We ran HSE03 on cubic BaTiO3 and found that its calculated Eg^dir is 3.046 eV. When it is measured, the band gap is 3.41 eV (thermal gap from high-temperature equilibrium conductivity (above 600 C), conductivity minimum vs PO2).
We ran r2SCAN meta-GGA on rhombohedral SrAl2ZrO6 in R32 and found that its mean atomic volume is 10 Å^3/atom.
When InGaGe in P63/mmc (on the lattice of InAlGe) is calculated with DFT (PBE) (remark: doubtful), the density of states N(E) averaged over approximately EF ± 0.2 eV is 0.388 states/eV per atom.
When monoclinic Eu2Pd4Bi5 in P21/m is calculated with PBE+U, the mean atomic volume is 26 Å^3/atom.
We ran DFT (PBEsol) on orthorhombic TiSi3O8 in C222 and found that its volumetric mass density is 3.860 g/cm^3, its mean distance to the closest neighbouring atom is 1.793 angstrom, its unit-cell edge length a is 5.046 angstrom, its b-axis lattice constant is 8.776 angstrom, its lattice parameter c is 5.054 angstrom and its average Si-site bond length (6 nearest neighbors) is 1.796 angstrom.
We ran DFT (PBE) on tetragonal YScN2 in P4/mmm and found that its polycrystalline shear modulus in the Voigt-Reuss-Hill approximation is 133.3 GPa, its E_Hill is 319.0 GPa, its stiffness matrix element C11 is 353.2 GPa, its stiffness matrix element C12 is 78.28 GPa, its stiffness matrix element C13 is 91.05 GPa and its stiffness matrix element C33 is 349.6 GPa.
We ran PBE+SOC on AuAg in P-6m2 and found that its avg. Fermi velocity vF is 11.97 10⁵ m/s.
We ran HSE06@PBE on monoclinic Mg5ZnO6 in C2/m and found that its calculated E_gap is 5.3 eV.
We ran B3PW91 on Sn2Ge3Si3 in P3m1 (at 8 GPa) and found that its calculated E_gap is 0.0 eV.
When InAl3O6 in R3 (on the lattice of GaAl3O6) is calculated with GW (G0W0 from PBE), the calculated E_gap is 6.4 eV.
When InB5N3P3 in P3m1 is calculated with GFN1-xTB (tight binding), the mean atomic volume is 11 Å^3/atom.
We ran DFT (PBEsol) on LaBi2O4Cl in P4/mmm (on the lattice of YBi2O4Cl) and found that its mean distance to the closest neighbouring atom is 2.374 angstrom and its average La-site bond length (8 nearest neighbors) is 2.445 angstrom.
When WVO4 in Cmmm is calculated with PBEsol+SOC, the density of states N(E) averaged over approximately EF ± 0.2 eV is 0.542 states/eV per atom.
When FeB-type HfSi is calculated with DFT (PBEsol), the density of states N(E) averaged over approximately EF ± 0.2 eV is 0.199 states/eV per atom.
We ran GW (G0W0 from PBE) on trigonal InAlPAs in P3m1 and found that its calculated Eg^dir is 1.560 eV.
We ran rSCAN on rhombohedral Hf3Zr2N5 in R-3m (uniaxial strain ε = +3% along [010]) and found that its density of states N(E) averaged over approximately EF ± 0.2 eV is 0.300 states/eV per atom, its E(ε) − E(0) is 12.46 meV/atom and its axial stress under uniaxial loading (tensile positive) is 11.31 GPa.